Calculated properties

## rhodium gallium bromide (RhGaBr6) (C2)
HSE06+D3 results
mean distance from the Ga site to its 6 nearest neighbours: 2.533 Å

## zinc vanadium oxide (ZnV2O6) (C2)
PBEsol results
long-wavelength refractive index (mean over directions): 2.170

## Sr2SnO4 (Cmce), -3% biaxial strain in the (100) plane, other dimensions held
r²SCAN results
remark: without LO-TO splitting
highest zone-center phonon: 832 cm⁻¹

## Au-In compound Au3In (Pm-3m), on the lattice of Pd3In
r2SCAN+rVV10 results
density of states within about 0.2 eV of the Fermi level: 0.265 states/eV per atom
mean Fermi velocity: 13.27 10⁵ m/s